First-principles data

We ran r2SCAN+rVV10 on an isolated slab with 5 metal-atom layers built from bulk P42/nmc Hf₀.₅Zr₀.₅O₂ in the (101) orientation (indices in the a, b, c = 3.6, 3.6, 5.2 Å setting, Hf/Zr alternating plane by plane, after adsorption of 5 H₂O per side per 45 Å² cell) (remark: this method missed its lab check; the bare film is only metastable; it may have no barrier to the lower form; only metastable) and found that its energy change from the bare film (per H2O taken up, negative if favorable) is -1.164 eV.